{"formula": "tetragonal ZrPt₃", "sg": "#139", "case": "on the lattice of ZrAl3", "xc": "DFT-LDA", "density of states within about 0.2 eV of the Fermi energy [states/eV per atom]": 0.483, "mean magnitude of the group velocity on the Fermi surface [10⁵ m/s]": 4.550}
{"formula": "HfSnS3Se", "sg": "Cm", "xc": "DFT-LDA", "density of states within about 0.2 eV of the Fermi energy [states/eV per atom]": 0.182}
{"formula": "Au2Ag6Bi", "sg": "Immm", "case": "at 1.5 GPa", "xc": "GGA-PBEsol", "remark": "doubtful: the k-mesh, or the interpolation on it, may be too coarse", "density of states within about 0.2 eV of the Fermi energy [states/eV per atom]": 0.247}
{"formula": "Ag4NiIn3", "sg": "P2/m", "case": "+2% biaxial strain in the (100) plane", "xc": "r²SCAN", "density of states within about 0.2 eV of the Fermi energy [states/eV per atom]": 0.329}
{"formula": "MgTi2TaO6", "sg": "R3", "case": "-1.6% biaxial strain in the (0001) plane", "xc": "GGA-PBEsol", "remark": "doubtful: the average over energy may be far from the value at the Fermi level itself, and can even change the other way", "density of states within about 0.2 eV of the Fermi energy [states/eV per atom]": 0.445}
{"formula": "tetragonal TiCo₂Al", "sg": "#123", "xc": "v2-sregTM", "density of states within about 0.2 eV of the Fermi energy [states/eV per atom]": 0.738, "mean magnitude of the group velocity on the Fermi surface [10⁵ m/s]": 2.685}
{"formula": "monoclinic Ni₃Bi₂Te₂", "sg": "#12", "xc": "MS-B86bl", "remark": "doubtful: the average over energy may be far from the value at the Fermi level itself, and can even change the other way", "density of states within about 0.2 eV of the Fermi energy [states/eV per atom]": 0.587}
{"formula": "ZrScP4", "sg": "P6/mmm", "xc": "HSE", "density of states within about 0.2 eV of the Fermi energy [states/eV per atom]": 0.448}